DFT results

## rhombohedral NiPt3 (R-3m)
r2SCAN results
magnetization: 0.34 T
degree of spin polarisation at the Fermi energy: 19 %

## hexagonal Ir6In5B2 (P-62m)
r2SCAN results
V/N: 17 Å^3/atom

## CeNiSn (Pnma)
r2SCAN results
free-carrier plasma frequency: 1.75 eV
rms electron group velocity at E_F: 1.55 ×10⁵ m/s
ρλ: 28.3 ×10⁻¹⁶ Ω m²
ħω_p,min: 1.46 eV
maximum plasma frequency: 2.08 eV
best-axis ρλ: 19.2 ×10⁻¹⁶ Ω m²

## triclinic (C6H10N2)Cl2 (P-1)
r2SCAN+rVV10 results
E_f: -0.3 eV/atom

## orthorhombic BaCaZnP2 (Cmc21)
r2SCAN+rVV10 results
Zn–P nearest-neighbor distance: 2.34 angstrom
Ca–P nearest-neighbor distance: 2.93 angstrom
Ba–P nearest-neighbor distance: 3.19 angstrom

## monoclinic La6Ge2BiTe3 (C2/m)
r2SCAN+rVV10 results
partial DOS of Te 5s states at E_F per eV and Te atom: 0.001
partial DOS of Te 5p states at E_F per eV and Te atom: 0.041

## orthorhombic La2Pt3As (Fmmm)
r2SCAN results
Pt–As nearest-neighbor distance: 2.48 angstrom
La–Pt nearest-neighbor distance: 3.23 angstrom

## HfTi2S6 (P-31m)
r2SCAN+rVV10 results
in-plane electron effective mass m*_ab: 0.58 m_e
electron m* (∥ c): 1.6 m_e

## tetragonal Cu2ZnSiSe4 (I-42m)
r2SCAN results
B/G: 2.29
speed of sound (longitudinal): 4.65 km/s
transverse sound velocity: 2.44 km/s
Debye velocity: 2.73 km/s
T_Debye: 294 K
κ_min: 0.69 W m-1 K-1

## orthorhombic Hf2Zn2In (Cmmm)
r2SCAN results
E_f: -0.3 eV/atom

## orthorhombic Rh2SiSb (Pmn21)
r2SCAN results
density of states at the Fermi energy including spin-orbit interaction: 0.21 per eV per atom

## Ru5Al6 (Immm)
r2SCAN results
ρλ product along the least favorable axis: 17.0 ×10⁻¹⁶ Ω m²

## monoclinic Ni3RhSi4 (Pm)
r2SCAN results
reflectivity (450 nm): 47 %
reflectivity (550 nm): 48 %
reflectivity (633 nm): 48 %
reflectivity (650 nm): 47 %

## orthorhombic Sr4PdBi8 (Pmm2)
r2SCAN+rVV10 results
Pd 4d PDOS per atom integrated over occupied states: 9.4
centroid of the occupied Pd 4d PDOS (E_F = 0): -3.36 eV
Bi 6s PDOS per atom integrated over occupied states: 1.9
centroid of the occupied Bi 6s PDOS (E_F = 0): -10.96 eV
Bi 6p PDOS per atom integrated over occupied states: 3.7
centroid of the occupied Bi 6p PDOS (E_F = 0): -2.52 eV

## cubic ScNbAl4 (F-43m)
r2SCAN results
color coordinate L*: 80
a*: 1
CIELAB yellow-blue coordinate b*: 2
C*_ab: 2

## tetragonal CuCd2GaTe4 (I-42m)
r2SCAN+rVV10 results
effective mass of electrons: 0.10 m_e

## hexagonal Sc3Zr3PdTe2 (P-62m)
r2SCAN results
V/N: 22 Å^3/atom

## triclinic Cs3InP2 (P-1)
r2SCAN+rVV10 results
electron effective mass for density of states calculations: 0.32 m_e
CB effective density of states at room temperature: 4.5e+18 cm^-3
ΔE to next CB: 0.17 eV
hole effective mass m_h*: 2.5 m_e
density of states effective mass of holes: 3.5 m_e
N_v at room temperature: 1.6e+20 cm^-3

## orthorhombic PbSbO2I (Cmcm)
r2SCAN results
V/N: 22 Å^3/atom

## rhombohedral YScAu4Al2 (R-3m)
r2SCAN results
mean Y Bader volume: 14.6 Å3
mean Sc Bader volume: 10.1 Å3
mean Au Bader volume: 26.3 Å3
mean Al Bader volume: 10.2 Å3

## triclinic C22H20N2O18U2 (P-1)
r2SCAN+rVV10 results
average net Bader charge per N atom: -1.35 e
average net Bader charge per H atom: 0.21 e
average net Bader charge per U atom: 3.08 e
average net Bader charge per C atom: 0.61 e
average net Bader charge per O atom: -1.18 e

## monoclinic C8H4O4Zn (P21/c)
r2SCAN+rVV10 shifted to the HSE06 gap results
n(0): 1.78
high-frequency dielectric constant ε_∞: 3.16
refractive index at 589 nm: 1.82
long-wavelength Δn: 0.194
birefringence at a wavelength of 589 nm: 0.211
V-number: 25

## triclinic C12H10AgN5O3 (P-1)
r2SCAN+rVV10 results
calculated smallest direct band-gap energy E_g,dir: 2.70 eV

## orthorhombic NiIrGe2 (Pmn21)
r2SCAN results
remark: metallic, and in good metals electrons carry most of the heat
B/G: 1.98
speed of sound (longitudinal): 5.02 km/s
transverse sound velocity: 2.76 km/s
Debye velocity: 3.07 km/s
T_Debye: 374 K
κ_min: 0.98 W m-1 K-1

## triclinic CuReF6 (P-1)
r2SCAN results
mean Cu Bader volume: 9.3 Å3
mean Re Bader volume: 11.2 Å3
mean F Bader volume: 13.6 Å3

## triclinic CoMoO3(SeO3)·H2O (P-1)
r2SCAN+U results
elastic stiffness C11: 120 GPa
elastic stiffness C12: 42.2 GPa
elastic stiffness C13: 46.7 GPa
elastic stiffness C22: 98.9 GPa
elastic stiffness C23: 44.5 GPa
elastic stiffness C33: 114 GPa

## orthorhombic PaCo5P2 (Immm)
r2SCAN results
average net Bader charge per Pa atom: 1.72 e
average net Bader charge per Co atom: -0.08 e
average net Bader charge per P atom: -0.65 e

## monoclinic Ac2CdCl8 (C2/m)
r2SCAN with spin–orbit coupling results
VB spin splitting: 0.00 meV
valence-band spin-splitting constant: 0.00 eV Å
conduction-band spin splitting Δ_c: 0.00 meV
conduction-band spin-splitting constant α: 0.00 eV Å

## LiYGa4 (P-6m2)
r2SCAN results
mean Li Bader volume: 3.7 Å3
mean Y Bader volume: 16.2 Å3
mean Ga Bader volume: 22.6 Å3

## tetragonal Sr2EuAsCl3 (P4/mmm)
r2SCAN+rVV10 results
magnetic moment per atom: 0.0 μB/atom

## triclinic C26H34I2N6Ni (P-1)
r2SCAN+rVV10 results
N 2p PDOS per atom integrated over occupied states: 2.6
barycentre of the filled part of the N 2p band referenced to the valence band edge E_v: -6.24 eV
H 1s PDOS per atom integrated over occupied states: 0.7
barycentre of the filled part of the H 1s band referenced to the valence band edge E_v: -6.18 eV
Ni 3d PDOS per atom integrated over occupied states: 8.8
barycentre of the filled part of the Ni 3d band referenced to the valence band edge E_v: -0.87 eV

## monoclinic V6Ru5Rh (C2/m)
r2SCAN results
calculated band gap: 0.0 eV